[MS0] CaIn3 (space group P63/mmc), neutral B interstitial, 24-atom cell, Ca-rich (remark: doubtful: it includes the strain energy of another functional's geometry): energy of formation = 2.24 eV
[N12] Pd₅Se₈ (space group I-4m2), neutral Vac_Pd defect (6-fold site), 26-atom cell, Pd-rich (remark: doubtful: it includes the strain energy of another functional's geometry): energy of formation = 1.76 eV
[HSE] Ba₂MoO₄ (space group I4/mmm), neutral Vac_Mo defect, 35-atom cell, from the pure elements (remark: doubtful: it includes the strain energy of another functional's geometry): energy of formation = 0.19 eV
[GGA-PBEsol] Cd₅Hg₂Se₇ (space group P1), neutral Vac_Cd defect (site 2 of 5), 28-atom cell, from the pure elements: energy of formation = 3.05 eV